Computed values

Q: What does SOGGA give for Zr4PdAg [P4/mmm]?
A: The electronic DOS in a window of about ±0.2 eV centered on the Fermi energy is 0.502 states/eV per atom.

Q: What does PBEsol give for TlCd2BO3BrCl [R3] (remark: without LO-TO splitting)?
A: The highest optical phonon frequency at Γ is 1235 cm^-1.

Q: What does optPBE-vdW give for Pt2Pd2Cd [Immm]?
A: The cell volume per atom is 16.4 A^3/atom.

Task: estimate the HSE06 result for SnO2 [I-4].
Answer: calculated min. direct gap 4.098 eV
When SnO2 (P42/mnm) is measured, the band gap is 3.7 eV (n-type).

Task: estimate the PET-OMAD-S (machine-learned potential) result for Ir2Ni [Immm].
Answer: bulk modulus B 339 GPa

Q: What does HSE06 give for Li2CdGeSe2Te2 [Fmm2] (remark: doubtful: two programs disagree under PBEsol)?
A: The lattice constant c is 12.10 Å.

Task: estimate the PBEsol result for YScIn2N4 [Pmm2].
Answer: bulk modulus B 180 GPa

Task: estimate the r2SCAN result for TaCoNiCu [Pmmm].
Answer: electronic DOS in a window of about ±0.2 eV centered on the Fermi energy 1.218 states/eV per atom and Fermi-surface average of v_F 2.000 10⁵ m/s

Q: What does optPBE-vdW give for AgCuIn2Se4 [I-4] (+4.5% [001]/[100] shear strain) (remark: without LO-TO splitting)?
A: The highest optical phonon frequency at Γ is 196 cm^-1.

Task: estimate the HSE06 result for K2CdBr2Cl2 [C2/m] (biaxial ε_∥ = -1.5%, (001) plane).
Answer: calculated energy gap 4.55 eV

Task: estimate the PBEsol result for CsLi2BiBr6 [R-3].
Answer: single-crystal elastic constant C13 6.18 GPa, single-crystal elastic constant C33 19.92 GPa, single-crystal elastic constant C44 4.11 GPa, VRH Poisson's ratio 0.286, longitudinal wave velocity of the polycrystalline aggregate 2.311 km/s and isotropic aggregate V_S 1.265 km/s

Q: What does r2SCAN give for SrCd2Ga2 [I4/mmm]?
A: The cell volume per atom is 23.4 A^3/atom.